When MoNi3As3 in C2/m, monoclinic is calculated with r2SCAN+rVV10, the net magnetization is 0.00 μ_B/atom.